r2SCAN+rVV10 gives the reaction S-S + HCl → S-Cl + H-S of one molecule with one S-S bond in amorphous GeS2 (at one 2.06 Å bond picked as typical, with the attacked S bonded to 1 S and 1 Ge, and the leaving S to 1 S and 1 Ge at an angle of 94° to the bond, at the transition state) (remark: a learned potential made the glass) a net atomic charge on the attacked S (Bader) of -0.06 e, a q_Bader(leaving S) of -0.01 e, a QTAIM charge of the molecule's Cl atom of -0.55 e and a net Bader charge on the transferring H of 0.06 e.